## the second transition state in the aqueous cleavage of the Si-O bond of Si(OH)3-OAl(OH)2(H2O) (a cluster model of a silicate of Al) by water, 3 further explicit waters, in pure water, associative path; at this point: H transfer
B3LYP-D4/C-PCM results
Si–O distance to the leaving group: 1.733 Å
modulus of the imaginary frequency ω<sub>i</sub>: 540 cm⁻¹